DFT results

[DFT (PBEsol)] tetragonal Re8Ge in I4/mmm, no. 139 (remark: without LO-TO splitting): highest zone-center phonon frequency = 208 cm⁻¹